{"compound": "R8 germanium", "system": "(11-20) surface, 12.5 Å film, hydrogen-capped", "method": "DFT (PBE)", "distance between the film's outermost nuclei other than H [Å]": 11.99, "shortest distance between two atoms other than H [Å]": 2.435}
{"compound": "SiGe3", "space_group": "Imm2", "system": "(010) surface, 19.6 Å film, hydrogen-capped", "method": "DFT (PBEsol)", "distance between the film's outermost nuclei other than H [Å]": 17.05, "shortest distance between two atoms other than H [Å]": 2.387}
{"compound": "lonsdaleite (C)", "space_group": "P63/mmc", "system": "(10-11) surface, 16.4 Å film, hydrogen-capped", "method": "DFT (PBE)", "distance between the film's outermost nuclei other than H [Å]": 16.35, "shortest distance between two atoms other than H [Å]": 1.528}
{"compound": "SnSi5", "space_group": "P3m1", "system": "(11-20) surface, 6.0 Å film, hydrogen-capped", "method": "DFT (PBEsol)", "distance between the film's outermost nuclei other than H [Å]": 4.267, "shortest distance between two atoms other than H [Å]": 2.342}
{"compound": "alpha-Sn", "space_group": "Fd-3m", "system": "(111) surface, 7.5 Å film, hydrogen-capped", "method": "DFT (PBEsol)", "distance between the film's outermost nuclei other than H [Å]": 4.581, "shortest distance between two atoms other than H [Å]": 2.800}
{"compound": "silicon-XII", "system": "(10-10) surface, 6.1 Å film, hydrogen-capped", "method": "DFT (PBE)", "distance between the film's outermost nuclei other than H [Å]": 6.405, "shortest distance between two atoms other than H [Å]": 2.334}
{"compound": "Si3Ge2Sn", "space_group": "P3m1", "system": "(11-20) surface, 6.0 Å film, hydrogen-capped", "method": "DFT (PBEsol)", "distance between the film's outermost nuclei other than H [Å]": 4.251, "shortest distance between two atoms other than H [Å]": 2.356}
{"compound": "Ge3Sn", "space_group": "C2/m", "system": "(110) surface, 4.0 Å film, hydrogen-capped", "method": "DFT (PBEsol)", "distance between the film's outermost nuclei other than H [Å]": 4.042, "shortest distance between two atoms other than H [Å]": 2.424}
{"compound": "Ge2Si", "space_group": "C2/m", "system": "(100) surface, 12.0 Å film, hydrogen-capped", "method": "DFT (PBE)", "distance between the film's outermost nuclei other than H [Å]": 9.972, "shortest distance between two atoms other than H [Å]": 2.367}
{"compound": "Ge4Si", "space_group": "C2/m", "system": "(100) surface, 11.6 Å film, hydrogen-capped", "method": "DFT (PBE)", "distance between the film's outermost nuclei other than H [Å]": 10.44, "shortest distance between two atoms other than H [Å]": 2.367}
{"compound": "SnGe", "space_group": "P-3m1", "system": "(10-10) surface, 3.7 Å film, hydrogen-capped", "method": "DFT (PBEsol)", "distance between the film's outermost nuclei other than H [Å]": 1.269, "shortest distance between two atoms other than H [Å]": 2.503}
{"compound": "zinc blende tin carbide", "system": "(110) surface, 9.0 Å film, hydrogen-capped", "method": "r2SCAN meta-GGA", "distance between the film's outermost nuclei other than H [Å]": 7.128, "shortest distance between two atoms other than H [Å]": 2.164}
{"compound": "GeSi3", "space_group": "C2", "system": "(100) surface, 6.8 Å film, hydrogen-capped", "method": "DFT (PBE)", "distance between the film's outermost nuclei other than H [Å]": 4.659, "shortest distance between two atoms other than H [Å]": 2.315}
{"compound": "SiSn", "space_group": "Cm", "system": "(010) surface, 4.2 Å film, hydrogen-capped", "method": "DFT (PBEsol)", "distance between the film's outermost nuclei other than H [Å]": 2.375, "shortest distance between two atoms other than H [Å]": 2.334}
{"compound": "4H-SiC", "space_group": "P63mc", "system": "(10-10) surface, 5.4 Å film, hydrogen-capped", "method": "DFT (PBE)", "distance between the film's outermost nuclei other than H [Å]": 4.435, "shortest distance between two atoms other than H [Å]": 1.883}
{"compound": "GeSi2", "space_group": "P3m1", "system": "(11-20) surface, 3.9 Å film, hydrogen-capped", "method": "DFT (PBE)", "distance between the film's outermost nuclei other than H [Å]": 1.957, "shortest distance between two atoms other than H [Å]": 2.354}
{"compound": "SiGe", "space_group": "P3m1", "system": "(11-20) surface, 7.9 Å film, hydrogen-capped", "method": "DFT (PBE)", "distance between the film's outermost nuclei other than H [Å]": 6.045, "shortest distance between two atoms other than H [Å]": 2.366}
{"compound": "SnSi2", "space_group": "I41/amd", "system": "(101) surface, 4.0 Å film, hydrogen-capped", "method": "DFT (PBEsol)", "distance between the film's outermost nuclei other than H [Å]": 2.997, "shortest distance between two atoms other than H [Å]": 2.326}
{"compound": "SnSiGe2", "space_group": "P3m1", "system": "(11-20) surface, 8.3 Å film, hydrogen-capped", "method": "DFT (PBE)", "distance between the film's outermost nuclei other than H [Å]": 6.503, "shortest distance between two atoms other than H [Å]": 2.431}
{"compound": "Ge5Si", "space_group": "P3m1", "system": "(11-20) surface, 6.0 Å film, hydrogen-capped", "method": "DFT (PBE)", "distance between the film's outermost nuclei other than H [Å]": 3.995, "shortest distance between two atoms other than H [Å]": 2.412}
{"compound": "SnGeSi4", "space_group": "Imm2", "system": "(010) surface, 12.0 Å film, hydrogen-capped", "method": "r2SCAN meta-GGA", "distance between the film's outermost nuclei other than H [Å]": 10.22, "shortest distance between two atoms other than H [Å]": 2.355}
{"compound": "Si2GeSn", "space_group": "P3m1", "system": "(11-20) surface, 8.2 Å film, hydrogen-capped", "method": "r2SCAN meta-GGA", "distance between the film's outermost nuclei other than H [Å]": 6.318, "shortest distance between two atoms other than H [Å]": 2.401}
{"compound": "SnSi2Ge3", "space_group": "I-4m2", "system": "(100) surface, 6.1 Å film, hydrogen-capped", "method": "DFT (PBEsol)", "distance between the film's outermost nuclei other than H [Å]": 4.140, "shortest distance between two atoms other than H [Å]": 2.384}
{"compound": "GeSiC2", "space_group": "I-42d", "system": "(110) surface, 9.5 Å film, hydrogen-capped", "method": "DFT (PBE)", "distance between the film's outermost nuclei other than H [Å]": 7.948, "shortest distance between two atoms other than H [Å]": 1.872}